Formula & Space group & System & Functional & Remark & Defect formation enthalpy ΔHf [eV] \\
\hline
GeSb2S2Te2 & - & Te_{S}[0] defect (3-fold site) in a sheet, pure-element reservoirs, 28-atom supercell & GGA-PBE & - & 0.02 \\
CdMg5O6 & C2/m, #12 & V_{Mg}[0] defect (site 1 of 3), pure-element reservoirs, 24-atom supercell & GGA-PBEsol & - & 7.94 \\
ordered In0.5Al0.5Sb & R3m, #160 & In_{i}[0] defect, pure-element reservoirs, 28-atom supercell & GGA-PBE & doubtful: it includes the strain energy of another functional's geometry & 1.86 \\
Zn6SSe3Te2 & P3m1, #156 & V_{Zn}[0] defect (site 5 of 6), pure-element reservoirs, 36-atom supercell & GGA-PBE & - & 2.85 \\
AgCu3O2 & R-3m & neutral Ag-on-Cu antisite, 24-atom cell, from the pure elements & revPBE+D3(BJ) & doubtful: it includes the strain energy of another functional's geometry & 0.43 \\
Sn3SSe5 & - & neutral Se vacancy (site 2 of 5) in a sheet, 27-atom cell, from the pure elements & GGA-PBEsol & doubtful & 1.34 \\
TaC & P6_3mc, #186 & Ta_{i}[0] defect, 32-atom simulation cell, Ta-rich chemical potentials & GGA-PBE & doubtful: it includes the strain energy of another functional's geometry & 3.62 \\
ordered W0.5Mo0.5Te2 & P-6m2, #187 & W_{i}[0] defect, pure-element reservoirs, 24-atom supercell & MACE-MPA-0 (machine-learned potential) & doubtful: it includes the strain energy of another functional's geometry & 2.73 \\
2H-MoS2 & - & V_{Mo}[0] defect, 24-atom simulation cell, S-rich chemical potentials & PET-OMat-S (machine-learned potential) & doubtful: it includes the strain energy of another functional's geometry & 3.73 \\
bixbyite In2O3 & Ia-3, #206 & V_{In}[0] defect (site 2 of 2), 40-atom simulation cell, O-rich chemical potentials & MACE-MPA-0+D3(BJ) (machine-learned potential) & - & 3.63 \\
Mg3As2 & P4_2/nmc, #137 & V_{As}[0] defect (site 2 of 3), 40-atom simulation cell, Mg-rich chemical potentials & rSCAN & doubtful: it includes the strain energy of another functional's geometry & 1.84 \\
ordered In0.25Ga0.75Se0.25S0.75 & P3m1, #156 & In_{Ga}[0] defect (site 1 of 3), pure-element reservoirs, 32-atom supercell & PBE+D3(BJ)-ATM+SOC & - & 0.31 \\
Cu2SrS2 & I4/mmm, #139 & S_{Cu}[0] defect, pure-element reservoirs, 45-atom supercell & r²SCAN & doubtful: it includes the strain energy of another functional's geometry & 2.22 \\
PdPtTe4 & P2_1/c, #14 & V_{Pd}[0] defect, pure-element reservoirs, 24-atom supercell & SevenNet-0 (machine-learned potential) & doubtful: it includes the strain energy of another functional's geometry & 0.89 \\
MoW2Si6 & Fmmm, #69 & V_{Si}[0] defect (next to 3 Mo, 5 Si and 2 W), pure-element reservoirs, 27-atom supercell & PET-OMat-S (machine-learned potential) & - & 2.25 \\
MoNbTe4 & P-6m2, #187 & Mo_{i}[0] defect, pure-element reservoirs, 24-atom supercell & PET-OMAD-S (machine-learned potential) & doubtful: it includes the strain energy of another functional's geometry & 1.17 \\
MoNb2TiN4 & Pmm2, #25 & V_{Nb}[0] defect (site 2 of 2), pure-element reservoirs, 32-atom supercell & MACE-MPA-0 (machine-learned potential) & - & 1.17 \\
zincblende AlP & F-43m, #216 & V_{P}[0] defect, 54-atom simulation cell, P-rich chemical potentials & GGA-PBE & - & 4.13 \\
PbTiBa2O6 & P4mm, #99 & Ti_{i}[0] defect, pure-element reservoirs, 30-atom supercell & SevenNet-l3i5 (machine-learned potential) & - & -2.37 \\
CuSrSb & P6_3/mmc, #194 & V_{Sb}[0] defect, pure-element reservoirs, 24-atom supercell & LDA & doubtful: it includes the strain energy of another functional's geometry & 4.15 \\
ordered Ga0.5Al0.5P & P3m1, #156 & V_{Ga}[0] defect, pure-element reservoirs, 36-atom supercell & GGA-PBE & doubtful: it includes the strain energy of another functional's geometry & 4.26 \\
ordered MoS0.75SeTe0.25 & P3m1, #156 & V_{S}[0] defect (site 1 of 3), pure-element reservoirs, 48-atom supercell & r²SCAN+rVV10 & doubtful: it includes the strain energy of another functional's geometry & 3.53 \\
Be2CsBO3F2 & R32, #155 & Be_{i}[0] defect, pure-element reservoirs, 36-atom supercell & SevenNet-0 (machine-learned potential) & - & 2.64 \\
hexagonal antiperovskite Ba3LiN & - & V_{Li}[0] defect, pure-element reservoirs, 30-atom supercell & GGA-PBEsol & - & 0.38 \\
SnSi3Ge4 & R3m & neutral Sn vacancy, 32-atom cell, from the pure elements & GGA-PBEsol & - & 1.62 \\
LiCuGa2S4 & I-42m & neutral Cu-on-Li antisite, 32-atom cell, from the pure elements & LDA & doubtful: it includes the strain energy of another functional's geometry & 1.92 \\
ordered Hf0.25Zr0.25Ti0.5O2 & Pm, #6 & Hf_{Ti}[0] defect (site 1 of 2), pure-element reservoirs, 24-atom supercell & MACE-MPA-0+D3(BJ) (machine-learned potential) & - & -1.21 \\
InGaAlAs3 & P3m1 & neutral As vacancy (next to 3 Al and 1 In), 24-atom cell, from the pure elements & RPBE+D3 & doubtful: it includes the strain energy of another functional's geometry & 3.14 \\
GaAl4N5 & R3m & neutral Al-on-Ga antisite, 40-atom cell, from the pure elements & MACE-MPA-0 (machine-learned potential) & - & -1.87 \\
ordered AlSe0.5S0.5 & - & V_{S}[0] defect in a sheet, pure-element reservoirs, 36-atom supercell & LDA & doubtful: it includes the strain energy of another functional's geometry & 3.83 \\
YGe2InTe5 & P3m1, #156 & V_{Te}[0] defect (next to 3 Ge and 3 Y), pure-element reservoirs, 36-atom supercell & PET-OMat-S (machine-learned potential) & doubtful: it includes the strain energy of another functional's geometry & 2.27 \\
ordered K0.5Li0.5TaO3 & R3, #146 & O_{i}[0] defect, pure-element reservoirs, 30-atom supercell & GGA-PBEsol & - & 0.91 \\